Sc4Ru3Co in I4/mmm was studied in PBEsol, where its E_form equals -0.47 eV per atom.
FePt2Ni6 in C2/m was studied in AM05 (remark: doubtful: it includes the strain energy of another functional's geometry), where its E_form equals -0.05 eV per atom.
Within PET-OMat-S (machine-learned potential), Fe3Pd2 in P4/mmm is found to have an E_form of -0.02 eV per atom.
Within r2SCAN, CeTeCl in P4/nmm is found to have an E_form of -2.12 eV per atom.
Within r2SCAN, CuZn3Ga in Cmcm is found to have an E_form of -0.02 eV per atom.
Ca2SiTe4 in Cmmm was studied in PBEsol+D3(BJ) (remark: doubtful: it includes the strain energy of another functional's geometry), where its E_form equals -0.75 eV per atom.
AgBi2F8 in C2/m was studied in HSE06 (remark: doubtful: it includes the strain energy of another functional's geometry), where its E_form equals -2.00 eV per atom.
Within rev-vdW-DF2, TiTaMo4 in Cmmm (remark: doubtful: it includes the strain energy of another functional's geometry) is found to have an E_form of -0.18 eV per atom.